Simulation summary

alpha-Al2O3, C-on-O substitution (CO) by DD-RSH-CAM (remark: the carriers may be the host's own; a charge may not be stable) → highest stable charge state 6 e
monoclinic ZrO2, Ge-on-Zr substitution complexed with F at an interstitial site (Ge_Zr–F_i), charge 0, spin 1/2, about C1 symmetry, nucleus: F with 3 Zr at 2.15 to 2.64 Å and 3 O at 2.40 to 2.46 Å, part of the defect, 2.4 Å from the atom with the most spin by PBEsol on HSE06 geometries (remark: a lower, rearranged state exists; in a test radical the isotropic part was over 25% off the all-electron value) → a_iso(¹⁹F) -5.54 MHz, axial component b of the fluorine-19 hyperfine interaction (A∥ = a_iso + 2b) -3.48 MHz
F_O in amorphous In-Ga-Zn-O (In:Ga:Zn = 3:2:1), first coordination shell of the O site before defect formation: Ga 1.91 Å, In 2.17 Å, In 2.21 Å, Zn 2.24 Å by DD-PBE0 (remark: a learned potential made the glass; not checked against measurements; one site in one model; includes a lasting rearrangement of the glass) → Fermi level, counted upwards from the conduction band minimum, at which the ion takes two electrons and parts into a neutral O vacancy and a distant ion (charge +1) 0.48 eV
m-HfO2, In-on-Hf substitution complexed with a Ta-on-Hf substitution (InHf–TaHf), most favourable atomic arrangement for each defect charge by DD-r2SCAN (remark: not checked against measurements) → relaxation volume of the defect with charge 0 -1.1 Å^3, rate of change of formation energy with (001) in-plane biaxial tensile strain at charge 0 38 meV/%, strain coefficient of the formation energy for uniaxial stress along [100], tension positive, charge state q = 0 9 meV/%